Computed values

formula & space group & theory & result \\
\hline
GaNpO & Pmmn & r²SCAN & enthalpy of formation -1.87 eV atom⁻¹ \\
D019 Fe3Ge & - & r²SCAN & G 55.7 GPa; Young modulus 148 GPa; ν 0.33; crystal density 8.13 g/cm3; incompressibility K 140 GPa; universal anisotropic index 0.91 \\
C10H22N4S2 & P21/c & r²SCAN+rVV10 & number of electrons in occupied 2p states per C atom 2.9; DOS-weighted average of E − E_VBM over occupied C 2p states -5.07 eV; number of electrons in occupied 1s states per H atom 0.6; DOS-weighted average of E − E_VBM over occupied H 1s states -5.63 eV; number of electrons in occupied 2p states per N atom 3.4; DOS-weighted average of E − E_VBM over occupied N 2p states -4.60 eV \\
KTlHfCl6 & P-31c & r²SCAN+rVV10 & atomic volume 31.4 Å³/atom \\